Computed values

At the transition-state theory on ωB97M-V//r2SCAN+rVV10 level, the reaction O-H* + ZrCl4 → O-ZrCl3* + HCl at a full inhibitor layer of (dimethylamino)trimethylsilane (bound by SiMe3(NMe2) + H* → SiC3H9* + C2H7N; 2.8 per nm²) on a-SiO2 (4.1 OH/nm²) (1.45 nm² supercell, gas pressure 10 Pa) (remark: not checked against measurements; one patch of a glass that a learned potential made; the slab has a lower form; with estimated vibrations) shows a log10 of the net rate per site in s⁻¹ at 150 °C, ignoring competing reactions of -5.9, a log10 of the net rate per site in s⁻¹ at 250 °C, ignoring competing reactions of -5.0 and a log10 of the net rate per site in s⁻¹ at 350 °C, ignoring competing reactions of -4.4.